Simulation summary

At the DFT (r2SCAN) level, silicon on the gallium site next to oxygen on the phosphorus site (Si_{Ga}–O_{P}) in gallium monophosphide (charge 0, Cs symmetry, atom: the defect's Si, with 1 O and 3 P as neighbours) shows a largest wavenumber from the one-atom partial Hessian (rest of the lattice frozen) of 572 1/cm, an Einstein wavenumber along the intermediate principal axis (all other atoms fixed) of 402 1/cm and a single-atom vibrational frequency in the softest direction with all other atoms frozen of 343 1/cm.
At the DFT (r2SCAN) level, an interstitial hydrogen atom next to interstitial carbon (H_{i}–C_{i}) in carbon in Fd-3m, cubic (charge 0, Cs symmetry, atom: the defect's C, with 1 H and 3 C as neighbours) shows a largest wavenumber from the one-atom partial Hessian (rest of the lattice frozen) of 1455 1/cm, an Einstein wavenumber along the intermediate principal axis (all other atoms fixed) of 1265 1/cm and a single-atom vibrational frequency in the softest direction with all other atoms frozen of 1179 1/cm.
According to DFT (r2SCAN), fluorine on the nitrogen site next to beryllium on the gallium site (F_{N}–Be_{Ga}) in gallium mononitride (charge +1, Cs symmetry, atom: the defect's F, with 3 Ga and 1 Be as neighbours) has a largest wavenumber from the one-atom partial Hessian (rest of the lattice frozen) of 277 1/cm, an Einstein wavenumber along the intermediate principal axis (all other atoms fixed) of 264 1/cm and a single-atom vibrational frequency in the softest direction with all other atoms frozen of 222 1/cm.
According to DFT (r2SCAN), an arsenic-site vacancy next to beryllium on the aluminum site (V_{As}–Be_{Al}) in aluminium arsenide (charge -1, Cs symmetry, atom: the defect's Be, with 3 As as neighbours) has a largest wavenumber from the one-atom partial Hessian (rest of the lattice frozen) of 529 1/cm, an Einstein wavenumber along the intermediate principal axis (all other atoms fixed) of 526 1/cm and a single-atom vibrational frequency in the softest direction with all other atoms frozen of 292 1/cm.
According to HSE06 at r2SCAN's lattice, a silicon-site vacancy next to phosphorus on the silicon site (V_{Si}–P_{Si}) in 3C-carborundum in F-43m, cubic (3C polytype, charge 0, Cs symmetry, atom: the defect's P, with 4 C as neighbours) (remark: the ground state's spin is unsure) has a largest wavenumber from the one-atom partial Hessian (rest of the lattice frozen) of 532 1/cm.
At the DFT (r2SCAN) level, silicon on the gallium site next to magnesium on the gallium site (Si_{Ga}–Mg_{Ga}) in monoclinic gallium sesquioxide (charge 0, at a 6-fold site of Ga and a 4-fold site of Ga, C1 symmetry, atom: the defect's Si, with 4 O as neighbours) shows a largest wavenumber from the one-atom partial Hessian (rest of the lattice frozen) of 676 1/cm, an Einstein wavenumber along the intermediate principal axis (all other atoms fixed) of 633 1/cm and a single-atom vibrational frequency in the softest direction with all other atoms frozen of 599 1/cm.
At the DFT (r2SCAN) level, an interstitial hydrogen atom next to an oxygen-site vacancy (H_{i}–V_{O}) in wurtzite beryllium monoxide (charge -3, C1 symmetry, atom: the defect's H, with 2 Be as neighbours) shows a largest wavenumber from the one-atom partial Hessian (rest of the lattice frozen) of 2027 1/cm, an Einstein wavenumber along the intermediate principal axis (all other atoms fixed) of 1685 1/cm and a single-atom vibrational frequency in the softest direction with all other atoms frozen of 1174 1/cm.
At the DFT (r2SCAN) level, a nitrogen-site vacancy next to carbon on the nitrogen site (V_{N}–C_{N}) in c-boron nitride (charge +1, Cs symmetry, atom: the defect's C, with 4 B as neighbours) shows a largest wavenumber from the one-atom partial Hessian (rest of the lattice frozen) of 1087 1/cm, an Einstein wavenumber along the intermediate principal axis (all other atoms fixed) of 1021 1/cm and a single-atom vibrational frequency in the softest direction with all other atoms frozen of 839 1/cm.
According to DFT (r2SCAN), a sulfur substitutional next to a bismuth substitutional (S_{Ge}–Bi_{Ge}) in germanium (at the measured lattice, charge +1, C3v symmetry, atom: the defect's S, with 3 Ge as neighbours) has a largest wavenumber from the one-atom partial Hessian (rest of the lattice frozen) of 261 1/cm, an Einstein wavenumber along the intermediate principal axis (all other atoms fixed) of 260 1/cm, a single-atom vibrational frequency in the softest direction with all other atoms frozen of 173 1/cm and a highest single-atom vibrational wavenumber in a 64-site cell with one k-point and all other atoms frozen of 265 1/cm.
At the DFT (r2SCAN) level, an oxygen-site vacancy next to aluminum on the lanthanum site (V_{O}–Al_{La}) in A-lanthanum sesquioxide (charge +2, at a 6-fold site of O, 4-fold site of O and a 4-fold site of O, C1 symmetry, atom: the defect's Al, with 4 O as neighbours) shows a largest wavenumber from the one-atom partial Hessian (rest of the lattice frozen) of 500 1/cm, an Einstein wavenumber along the intermediate principal axis (all other atoms fixed) of 478 1/cm and a single-atom vibrational frequency in the softest direction with all other atoms frozen of 444 1/cm.
According to DFT (r2SCAN), tin on the gallium site next to boron on the gallium site (Sn_{Ga}–B_{Ga}) in gallium monoarsenide (charge +1, Cs symmetry, atom: the defect's B, with 4 As as neighbours) has a largest wavenumber from the one-atom partial Hessian (rest of the lattice frozen) of 486 1/cm, an Einstein wavenumber along the intermediate principal axis (all other atoms fixed) of 483 1/cm and a single-atom vibrational frequency in the softest direction with all other atoms frozen of 471 1/cm.
At the RPBE at r2SCAN's lattice level, scandium on the zirconium site next to chlorine on the oxygen site (Sc_{Zr}–Cl_{O}) in monoclinic zirconium(IV) oxide in P2_1/c, monoclinic (charge +2, at a 3-fold site of O, C1 symmetry, atom: the defect's Cl, with 1 O, 1 Sc and 2 Zr as neighbours) shows a largest wavenumber from the one-atom partial Hessian (rest of the lattice frozen) of 325 1/cm.
According to DFT (r2SCAN), an interstitial oxygen atom next to boron on the silicon site (O_{i}–B_{Si}) in zincblende Si0.5Ge0.5 (an ordered alloy, charge -1, C1 but nearly Cs symmetry, atom: the defect's B, with 4 Ge as neighbours) (remark: the structure may be metastable in r2SCAN) has a largest wavenumber from the one-atom partial Hessian (rest of the lattice frozen) of 574 1/cm, an Einstein wavenumber along the intermediate principal axis (all other atoms fixed) of 525 1/cm and a single-atom vibrational frequency in the softest direction with all other atoms frozen of 523 1/cm.
At the DFT (r2SCAN) level, interstitial nitrogen next to scandium on the aluminum site (N_{i}–Sc_{Al}) in aluminium nitride (charge +2, C1 but nearly Cs symmetry, atom: the defect's N, with 1 N, 1 Al and 1 Sc as neighbours) shows a largest wavenumber from the one-atom partial Hessian (rest of the lattice frozen) of 1337 1/cm, an Einstein wavenumber along the intermediate principal axis (all other atoms fixed) of 391 1/cm and a single-atom vibrational frequency in the softest direction with all other atoms frozen of 228 1/cm.
At the DFT (r2SCAN) level, silicon on the hafnium site next to carbon on the oxygen site (Si_{Hf}–C_{O}) in o-hafnium(IV) oxide in Pca2_1, orthorhombic (charge +2, at a 4-fold site of O, C1 symmetry, atom: the defect's C, with 2 O, 1 Si and 2 Hf as neighbours) (remark: the structure may be metastable in r2SCAN) shows a largest wavenumber from the one-atom partial Hessian (rest of the lattice frozen) of 838 1/cm, an Einstein wavenumber along the intermediate principal axis (all other atoms fixed) of 667 1/cm and a single-atom vibrational frequency in the softest direction with all other atoms frozen of 474 1/cm.
According to DFT (r2SCAN), an interstitial hydrogen atom next to a gallium-on-antimony antisite defect (H_{i}–Ga_{Sb}) in gallium(III) antimonide (charge -1, Cs but nearly C3v symmetry, atom: the defect's H, with 2 Ga as neighbours) has a largest wavenumber from the one-atom partial Hessian (rest of the lattice frozen) of 1976 1/cm, an Einstein wavenumber along the intermediate principal axis (all other atoms fixed) of 276 1/cm and a single-atom vibrational frequency in the softest direction with all other atoms frozen of 268 1/cm.
At the DFT (r2SCAN) level, silicon on the aluminum site next to calcium on the aluminum site (Si_{Al}–Ca_{Al}) in alpha-aluminum(III) oxide (charge -2, C1 symmetry, atom: the defect's Si, with 3 O as neighbours) shows a largest wavenumber from the one-atom partial Hessian (rest of the lattice frozen) of 601 1/cm, an Einstein wavenumber along the intermediate principal axis (all other atoms fixed) of 565 1/cm and a single-atom vibrational frequency in the softest direction with all other atoms frozen of 488 1/cm.
According to DFT (r2SCAN), a zinc-site vacancy next to silicon on the zinc site (V_{Zn}–Si_{Zn}) in zinc monoxide (charge 0, C1 symmetry, atom: the defect's Si, with 4 O as neighbours) (remark: further local modes may be missing) has a largest wavenumber from the one-atom partial Hessian (rest of the lattice frozen) of 672 1/cm, an Einstein wavenumber along the intermediate principal axis (all other atoms fixed) of 605 1/cm and a single-atom vibrational frequency in the softest direction with all other atoms frozen of 590 1/cm.
According to DFT (r2SCAN), Cl on S's site next to N on S's site in 2H-MoS2 in P63/mmc (2H polytype, at the measured lattice, charge 0, C3v symmetry, atom: the defect's N, with 3 Mo as neighbours) has a largest wavenumber from the one-atom partial Hessian (rest of the lattice frozen) of 573 1/cm, an Einstein wavenumber along the intermediate principal axis (all other atoms fixed) of 568 1/cm and a single-atom vibrational frequency in the softest direction with all other atoms frozen of 535 1/cm.
According to DFT (r2SCAN), Ga on Si's site next to S on O's site in α-quartz SiO2 in P3221 (charge +2, C1 symmetry, atom: the defect's S, with 1 O and 1 Si as neighbours) has a largest wavenumber from the one-atom partial Hessian (rest of the lattice frozen) of 539 1/cm, an Einstein wavenumber along the intermediate principal axis (all other atoms fixed) of 313 1/cm and a single-atom vibrational frequency in the softest direction with all other atoms frozen of 157 1/cm.
At the PBEsol at r2SCAN's lattice level, Al on Sc's site next to a vacancy of O in cubic Sc2O3 in Ia-3 (charge +2, C1 symmetry, atom: the defect's Al, with 5 O as neighbours) (remark: the structure may be metastable in r2SCAN) shows a largest wavenumber from the one-atom partial Hessian (rest of the lattice frozen) of 446 1/cm.
According to DFT (r2SCAN), N on O's site next to a vacancy of O in α-SnO in P4/nmm (charge -1, C1 but nearly C2 symmetry, atom: the defect's N, with 4 Sn as neighbours) has a largest wavenumber from the one-atom partial Hessian (rest of the lattice frozen) of 523 1/cm, an Einstein wavenumber along the intermediate principal axis (all other atoms fixed) of 477 1/cm and a single-atom vibrational frequency in the softest direction with all other atoms frozen of 445 1/cm.
According to DFT (r2SCAN), an interstitial hydrogen atom next to nitrogen on the oxygen site (H_{i}–N_{O}) in cuprite (red copper oxide) (charge 0, Cs symmetry, atom: the defect's N, with 1 H and 4 Cu as neighbours) (remark: the structure may be metastable in r2SCAN) has a largest wavenumber from the one-atom partial Hessian (rest of the lattice frozen) of 881 1/cm, an Einstein wavenumber along the intermediate principal axis (all other atoms fixed) of 644 1/cm and a single-atom vibrational frequency in the softest direction with all other atoms frozen of 501 1/cm.
At the DFT (r2SCAN) level, magnesium on the hafnium site (Mg_{Hf}) in ordered Hf0.5Zr0.5O2 in Pc, monoclinic (polar orthorhombic phase, Hf and Zr in alternate (001) planes, charge -1, C1 symmetry, atom: the defect's Mg, with 7 O as neighbours) shows a largest wavenumber from the one-atom partial Hessian (rest of the lattice frozen) of 337 1/cm, an Einstein wavenumber along the intermediate principal axis (all other atoms fixed) of 285 1/cm and a single-atom vibrational frequency in the softest direction with all other atoms frozen of 249 1/cm.